Calculated properties

With GGA-PBEsol, we obtain for the band of the N-C stretch of CH2 bonded to C and N (mixed with the N-C stretch of CH3 bonded to N; C-C stretch of CH3 bonded to C; the 2nd highest in wavenumber of 3 such; one mode per cell) at the reacting site before the step O-H* + O-Hf(NEtMe)3* → (O)2Hf(NEtMe)2* + HNEtMe (earlier: Hf(NEtMe)4 binds at O-H and loses NEtMe as HNEtMe) on a-SiO2 terminated by OH at an areal density of 4.1 nm⁻² (1.5 nm² supercell) (remark: not checked against measurements; one small patch, and a learned potential made the glass) a per-cell infrared absorption intensity for light polarized normal to the surface of 2.1 km/mol.